(0001)-oriented rhombohedral TiZn6 surface (No. 166), film thickness 20.7 Å
functional: BEEF-vdW
remark: doubtful: it includes the strain energy of another functional's geometry
E_surf: 1.07 J m-2